First-principles data

[HSE06] nitrogen-incorporated SiO2 on Si(001), Si dangling bond (backed by three Si, a model of the Pb1 centre) near the interface, 0.6 Å into the Si from interface 2 (remark: one site in one model; one charge is only metastable; this method failed its lab check): ε_vert(+1→0) − E_V(Si) = 0.23 eV, Franck-Condon relaxation energy in charge state 0 after the vertical transition from +1 = 0.35 eV, mass-weighted displacement ΔQ between charge states +1 and 0 = 2.8 amu^½ Å